Formula; Space group; Functional; Average QTAIM atomic volume of K [Å^3]; Average QTAIM atomic volume of Al [Å^3]; Average QTAIM atomic volume of Te [Å^3]; Average QTAIM atomic volume of Cl [Å^3]
K6AlTe4Cl; P63mc; r2SCAN+rVV10; 23.4; 8.1; 59.9; 36.0